orthorhombic niobium platinum germanide NbPtGe in Pnma, no. 62 by r2SCAN => density 12.45 g/cm³, energy above competing phases -9 meV/atom, cohesive energy 5.91 eV/atom, states at Fermi level 0.53 per eV per atom